Task: estimate the HSE result for a neutral vacant La site in H4 La2 Te1 (R3̄m, no. 166) (pure-element reservoirs, 49-atom supercell) (remark: doubtful: it includes the strain energy of another functional's geometry).
Answer: energy of formation 9.59 eV

Q: What does HSE03 give for a (110)-cut slab of Hg1 Tl1 (thickness of about 11 Å, with substitution of the outermost Hg by Li)?
A: The vacuum work function is 3.42 eV.

Task: estimate the HSEsol result for Zr substituting for Sc (next to 1 Co and 7 Ir) in Co1 Ir2 Sc3 (P3̄m1, no. 164) (with 16.7% zirconium) (remark: doubtful: the average over energy may be far from the value at the Fermi level itself, and can even change the other way).
Answer: spin polarization ratio near the Fermi energy 35.51 %

Q: What does GGA-PBEsol give for a neutral vacant In site (site 8 of 8) in As4 In8 P3 Sb1 (R3m, no. 160) (48-atom simulation cell)?
A: The calculated energy separation between the highest filled and lowest empty states is 0.000 eV.

Q: What does SevenNet-l3i5 (machine-learned potential) give for the (10-11) surface of La4Ga2Al (R-3m) (4.4 Å film)?
A: The E_surf is 0.55 J/m2.

Q: What does rVV10 give for Hf1 Se8 Sn1 Ta2 (P2/m, no. 10)?
A: The incompressibility is 31 GPa.

Task: estimate the GGA-PBEsol result for the (100) surface plane of N1 Si1 Zr3 (Cmcm, no. 63) (thickness t = 3.4 Å).
Answer: calculated band gap 0.00 eV

Q: What does SevenNet-l3i5 (machine-learned potential) give for C substituting for N (next to 1 Ti and 5 Zr) in ordered Zr₀.₇₅Ti₀.₂₅N (P1̄, no. 2) (1 of 16 replaced)?
A: The substitution energy is 1.55 eV.